First-principles data

Compound	Symmetry	Case	Method	Remark	Result	measured
triclinic AgAu5In6Sn3	P1, No. 1	neutral vacancy on the Sn sublattice (VSn) (site 2 of 3), 30-atom supercell, elemental reference states	r2SCAN meta-GGA	-	defect formation energy 0.42 eV	-
orthorhombic Cd3S3Se2Zn2 (100) surface	Imm2, No. 44	slab thickness = 8.1 Å	r2SCAN+rVV10	doubtful: it includes the strain energy of another functional's geometry	surface energy 0.52 J/m²	-
trigonal N4Sc2Zr3	P-3m1, No. 164	substitutional Ti impurity at the Sc site (TiSc), 1-in-8 replacement	MS-PBEl	doubtful	net spin moment of the cell 1.691 μB	-
tetragonal Ba2I2MgS2	I4/mmm, No. 139	-	HSE06 hybrid DFT	-	bulk modulus 32 GPa	-
Ag2CuSnSe4	I-42m	-	HSE06 hybrid DFT	-	density of states within about 0.4 eV of the Fermi level 0.431 states/eV per atom	-
monoclinic GePtS2Se	C2/m, No. 12	-	r2SCAN+rVV10	-	energy of formation -0.45 eV per atom	-
hexagonal Cl3CoCs	P6_3/mmc, No. 194	-	GGA-PBEsol	-	lattice constant a 7.128 Å; lattice constant c 5.781 Å	a = 7.19, c = 6.03 Å (hexagonal, CsNiCl3 type)
rhombohedral Sb2SnTe4	R-3m, No. 166	-	r2SCAN+rVV10	-	theoretical widest gap near the Fermi level 0.390 eV; theoretical gap between filled and empty levels 0.390 eV	-
trigonal CN3VW3 (11-20) surface	P3m1, No. 156	slab thickness = 7.1 Å	r2SCAN meta-GGA	-	surface energy 2.69 J/m²	-
tetragonal AsBaCu (100) surface	I4_1md, No. 109	slab thickness = 8.8 Å	r2SCAN meta-GGA	-	surface energy 0.86 J/m²	-
Zr2PdAl2	P4/mbm	(100) surface, 12.9 Å film	HSE12	-	work function 3.37 eV	-
hexagonal Al3Co2Ti3 (10-10) surface	P-62m, No. 189	slab thickness = 5.8 Å	HSE06 hybrid DFT	-	theoretical band gap 0.00 eV	-
tetragonal Ba4Ga	I4/m, No. 87	-	r2SCAN meta-GGA	-	density of states within about 0.2 eV of the Fermi level 0.827 states/eV per atom	-
cubic ordered Cr3Sn0.25Si0.75	Fm-3, No. 202	-	OFR2	-	density of states within about 0.4 eV of the Fermi level 0.709 states/eV per atom	-
orthorhombic Cu2NbSb6Ta3	Fmm2, No. 42	-	GGA-PBEsol	-	density of states within about 0.4 eV of the Fermi level 0.532 states/eV per atom; energy of mixing from CuNb2Sb3 and CuTa2Sb3 in the P-4m2 structure -0.868 meV/atom	-
monoclinic AgCl7Rb2	C2/m, No. 12	neutral vacancy on the Cl sublattice (VCl) (next to 2 Cl), 40-atom supercell	r2SCAN+rVV10	doubtful: the result may have an error that comes from the set-up or the analysis	theoretical widest gap near the Fermi level 0.842 eV	-
V3AlN	Cmcm	-	MACE-MPA-0 (machine-learned potential)	-	energy of formation -0.69 eV per atom	-
orthorhombic AlAu2	Pnma, No. 62	-	HSE06 hybrid DFT	doubtful: it includes the strain energy of another functional's geometry	energy of formation -0.34 eV per atom	AlAu2 (γ): formation enthalpy -104.7 kJ/mol
orthorhombic Br2CuLi4N	Immm, No. 71	substitutional Te impurity at the Br site (TeBr), 1-in-10 replacement	HISS	-	net spin moment of the cell 1 μB	-
chalcopyrite AlCuSe2	-	substitutional Ni impurity at the Cu site (NiCu), 10% Ni substitution	v2-sregTM	-	net spin moment of the cell 0.997 μB; largest spin moment on one atom 0.845 μB	-
monoclinic Al6As5P	C2, No. 5	neutral vacancy on the As sublattice (VAs) (site 3 of 3), 48-atom supercell	HSE06 hybrid DFT	-	mean outward shift of the defect site's first shell of neighbours -0.274 Å; largest shift of a host atom 0.406 Å	-
orthorhombic Ni3RhY4	Pmm2, No. 25	substitutional Fe impurity at the Ni site (FeNi) (site 1 of 3), 1-in-12 replacement	GGA-PBEsol	-	substitution energy 1.18 eV	-
Sc5PtIn4	P4/mmm	(110) surface, 9.2 Å film	r2SCAN meta-GGA	-	theoretical band gap 0.00 eV	-
Cs4F3Br	Pmmm	-	r2SCAN meta-GGA	-	volume 33.3 Å³ per atom	-